| Crystal | System | Method | Remark | Result |
|---|---|---|---|---|
| the reaction AlH(EtCp)* → Al(EtCp)* + H* on Al/Co-terminated CoAl(110) | - | r²SCAN+rVV10//rev-vdW-DF2 | this method puts whole depositions too far uphill; the slab's lower magnetic state isn't used | reaction energy (each species adsorbed separately) -0.47 eV |
| H atom transfer from adsorbed AlH(CH₃) to the Al-terminated Al₃Ta(110) surface, leaving Al(CH₃)* | - | optB88-vdW//rev-vdW-DF2 | this method puts whole depositions too far uphill | reaction energy (each species adsorbed separately) 0.68 eV |
| amorphous SiO₂ surface bearing 4.1 OH groups per nm² | reaction Mo(cht)(CO)3 → Mo(cht)(CO)2* + CO (Mo(cht)(CO)3 = tricarbonyl(cycloheptatriene)molybdenum) at a full inhibitor layer of bis(dimethylamino)dimethylsilane (bound by SiMe2(NMe2)2 + H* → SiC4H12N* + C2H7N; 2.1 per nm²), less one molecule per cell,, cell footprint 1.45 nm² | optB88-vdW//r²SCAN+rVV10 | not checked against measurements; one patch of a glass that a learned potential made; the reference layer relaxed to a lower form; the separated products may be too high; the slab has a lower form | reaction energy (from the separated reactants to the separated products) 1.18 eV |
| cleavage of oxygen from surface-bound CH₃N(CH₃)CH₂CH(CH₂)O, with CH₃N(CH₃)CH₂CHCH₂ and O both staying adsorbed, on θ-CuAl₂(001) terminated by aluminum | - | optB88-vdW//rev-vdW-DF2 | not checked against measurements; the surface itself rearranges | reaction energy (each species adsorbed separately) -1.19 eV |
| the reaction Rh(C2H5)F* → RhF* + C2H5* on Al/Rh-terminated RhAl(110) | - | optB88-vdW//rev-vdW-DF2 | this method puts whole depositions too far uphill | reaction energy (each species adsorbed separately) 0.71 eV |
| SiCl* decomposition to Cl* and Si* over the silicon-terminated (111) facet of C54 TiSi₂ | - | RPBE//rev-vdW-DF2 | not checked against measurements; the surface itself rearranges | reaction energy (each species adsorbed separately) 0.04 eV |
| NiAl(110) with 1.1 Br per nm² on its terrace | etch step *NiBr + *Br → NiBr2(g) (the Ni is an adatom, and takes Br from the terrace), 0.92 nm² cell | r²SCAN+rVV10 | not checked against measurements | reaction energy (to the adsorbed products, before desorption) 0.10 eV; reaction energy (to the adsorbed product in its lowest form found) -0.16 eV |
| a-Si₃N₄ slab terminated by NH₂ (4.3 nm⁻²) and NH (4.3 nm⁻²) | reaction [CHO2]* + Mo(CO)6 → [CHO2]Mo(CO)5* + CO at a full inhibitor layer of HCOOH (bound by HCOOH + NH2* → CHO2* + NH3; 4.3 per nm²), cell footprint 1.16 nm² | r²SCAN+rVV10 | not checked against measurements; its edge-sharing tetrahedra may be unusually reactive; one patch of a glass that a learned potential made; the separated products may be too high; the slab has a lower form | reaction energy (from the separated reactants to the separated products) 0.50 eV |
| elementary step CH₂CHCHCH* + * → CHCHCHCH* + H* on Ru(0001) | - | rev-vdW-DF2 | not checked against measurements | reaction energy (each species adsorbed separately) -0.45 eV |
| reaction Hf(N(CH3)2)(NH3)* → Hf(HN(CH3)2)(NH2)* on Hf/N-terminated HfN(100) | - | optB88-vdW//rev-vdW-DF2 | this method puts whole depositions too far uphill; the program warned about an electronic state | reaction energy (each species adsorbed separately) -0.09 eV |
| elementary step Mo(NH)Cl₃* + H* → Mo(NH)Cl₂* + HCl* on β-Mo₂N(001) with mixed Mo/N termination | - | rev-vdW-DF2 | this method puts whole depositions too far uphill; the program warned about an electronic state | reaction energy (each species adsorbed separately) 2.18 eV |
| conversion of the ring species cyclo[CH(O)CHCHCHCHCH]* to cyclo[CCHCH(O)CHCHCH]* with release of H* onto Mo(321) | - | optB88-vdW//rev-vdW-DF2 | not checked against measurements | reaction energy (each species adsorbed separately) 0.01 eV |
| reaction CH3C(CH2)CH2* → tmm* + H* on Ru/Si-terminated CsCl-type RuSi(110) | tmm: trimethylenemethane | r²SCAN+rVV10//rev-vdW-DF2 | not checked against measurements | reaction energy (each species adsorbed separately) 0.48 eV |
| clean Si(001)-(2×1) with rebonded SB steps | reaction PH3(g) → PH2* + H* (dissociative adsorption) at the two atoms of the upper terrace's last dimer (bare Si and bare Si), cell cross-section 4.73 nm² parallel to the surface | RPBE//r²SCAN+rVV10 | not checked against measurements; a bare dimer is flat rather than buckled in some state; a structure isn't fully relaxed; other bonds change too; the steps were kept buckled, though a level form with spins is lower in some methods | reaction energy (from the separated reactants to the product) -1.71 eV |
| reaction Si2* → 2 Si* on Co/Si-terminated CoSi(100) | - | optB88-vdW//rev-vdW-DF2 | not checked against measurements | reaction energy (each species adsorbed separately) 0.29 eV |
| reaction Co(CH2CHCH2)* → Co* + CH2CHCH2* on Si-terminated CoSi2(111) precovered with 16.1 Si per nm² | 1.12 nm² of surface per periodic cell | r²SCAN+rVV10//rev-vdW-DF2 | this method puts whole depositions too far uphill | reaction energy (each species adsorbed separately) 0.24 eV |
| the reaction IrH(PF3)* → Ir(PF3)* + H* on Ir(111) | - | rev-vdW-DF2 | this method puts whole depositions too far uphill | reaction energy (each species adsorbed separately) 0.13 eV |
| bare Cu(111) surface | reaction Ta(NMe2)5 → C10H29N5Ta* + H* (by C-H scission; Ta(NMe2)5 = pentakis(dimethylamido)tantalum), cell footprint 0.88 nm² | r²SCAN+rVV10 | not checked against measurements | reaction energy (from the separated reactants to the adsorbed products) -0.87 eV |
| Si0.5Ge0.5(100)-(2×1), with one H on each dimer atom | etch step F2(g) → F (on the site's neighbour Ge) + F (on the site's neighbour Ge), with the surface's Ge-Ge parted (the first reaction of F2 near the Si-Ge back bond of (*Ge)(*GeH)(*Si)SiH), at a site with one Si that starts bonded to H at 1.49, Si at 2.36, Ge at 2.40 and Ge at 2.45 Å, 1.22 nm² cell | r²SCAN+rVV10 | not checked against measurements; one random arrangement of the alloy | reaction energy (from the separated reactants to the product) -4.23 eV |
| reaction Ti(N(CH3)2)2CpN* + H* → Ti(N(CH3)2)CpN* + HN(CH3)2* on N/Ti-terminated TiN(100) | - | rev-vdW-DF2 | this method puts whole depositions too far uphill | reaction energy (each species adsorbed separately) -1.18 eV |
| the reaction SiHN(CH3)2* → N(CH3)2* + SiH* on Ni-terminated δ-Ni2Si(100) (axes b < a < c) | - | optB88-vdW//rev-vdW-DF2 | not checked against measurements | reaction energy (each species adsorbed separately) 0.32 eV |
| HfAl₂O₅ glass | reaction Al-O + H2O → Al-OH + H-O of one molecule with one Al-O bond, local environment of one typical 1.77 Å bond: 4 O around the attacked Al, 2 Al and 1 Hf around the leaving O, whose remaining bonds make 113° and 142° with that bond | PBE0-D3(BJ) on r²SCAN+rVV10 geometries | the same calculation in r2SCAN+rVV10 missed its lab check on reaction energies; a learned potential made the glass; other bonds change too; the search is unsure in glasses with a metal; the attacked bond doesn't fully break | reaction energy (from the free gas and the empty glass, negative if favourable) 0.56 eV |
| Cl atom transfer from adsorbed SiCl₃CH₃ to the Si-terminated NiSi₂(111) surface, leaving SiCl₂CH₃* | - | RPBE//rev-vdW-DF2 | not checked against measurements | reaction energy (each species adsorbed separately) -0.62 eV |
| bare W(110) surface | reaction MoCp2H2 → MoH(C5H5)2* + H* (MoCp2H2 = bis(cyclopentadienyl)dihydridomolybdenum) at a full inhibitor layer of aniline (bound by aniline → C6H6N* + ½ H2; 2.0 per nm²), less one molecule per cell,, cell footprint 1.48 nm² | r²SCAN+rVV10 | not checked against measurements | reaction energy (from the separated reactants to the adsorbed products) -4.77 eV |